When a gain peak (mostly the umbrella of CH3 bonded to C) in the infrared difference spectrum (after less before, reacting groups only, field normal to the surface, 20 cm-1 line width) of the step O-MoCl4* + BEt3 → O-MoEtCl3* + BEt2Cl (earlier: MoCl5 binds at O-H and loses Cl as HCl) on alpha-cristobalite SiO₂ (101) surface carrying 4.9 × 10¹⁴ single silanols/cm² (simulation cell of 1.6 nm²) is calculated with r2SCAN+rVV10 (remark: not checked against measurements; the product may have lower forms), the infrared intensity gained (per cell, as that of one line of the same height) is 9.0 km/mol.

When a gain peak (mostly the antisymmetric C-H stretch of CH2 bonded to C and Zn) in the infrared difference spectrum (after less before, reacting groups only, field normal to the surface, 20 cm-1 line width) of the step ZnEt2 → ZnEt* + Et* on adsorbate-free Mo(110) (simulation cell of 1.1 nm²) is calculated with r2SCAN+rVV10 (remark: not checked against measurements; the product may have lower forms), the infrared intensity gained (per cell, as that of one line of the same height) is 11 km/mol.

When a gain peak (mostly the O-H stretch of hydrogen-bonded OH bonded to two Al and Ru; the higher in wavenumber of 2 such) in the infrared difference spectrum (after less before, reacting groups only, field normal to the surface, 20 cm-1 line width) of the step O-H* + Ru(EtCp)2 → O-Ru(EtCp)* + EtCpH on OH-terminated α-Al₂O₃(0001) with 15.3 bridging OH nm⁻² (simulation cell of 1.4 nm²) is calculated with r2SCAN+rVV10 (remark: not checked against measurements; the product may have lower forms), the infrared intensity gained (per cell, as that of one line of the same height) is 6.9 km/mol.

We ran r2SCAN+rVV10 on a gain peak (mostly the rock of CH3 bonded to N; the lower in wavenumber of 2 such) in the infrared difference spectrum (after less before, reacting groups only, field normal to the surface, 20 cm-1 line width) of the step HfCp(NMe2)3 → Hf(C5H5)(NMe2)2* + NMe2* on bare p(2x2) Si(100) slab with buckled Si–Si dimers (simulation cell of 1.2 nm²) (remark: not checked against measurements; the product may have lower forms) and found that its infrared intensity gained (per cell, as that of one line of the same height) is 2.9 km/mol.

We ran r2SCAN+rVV10 on a gain peak (mostly the antisymmetric C-H stretch of CH3 bonded to Si) in the infrared difference spectrum (after less before, reacting groups only, field normal to the surface, 20 cm-1 line width) of the step N-H* + SiMe3(NMe2) → N-SiMe3* + HNMe2 on aminated monoclinic HfO2(001), with 3.8 bridging NH2 and 3.8 bridging OH per nm² (1.1 nm² cell) (remark: not checked against measurements; the product may have lower forms) and found that its infrared intensity gained (per cell, as that of one line of the same height) is 19 km/mol.